{"formula": "3C-SiC", "sg": "F-43m, No. 216", "case": "Si-site In (InSi), substitution level 1/27", "xc": "PBEsol+D3", "remark": "doubtful: the moment doesn't fit the electron count, so bands are partly filled on this k-mesh", "net spin moment of the cell [μB]": 0.735, "largest spin moment on one atom [μB]": 0.069}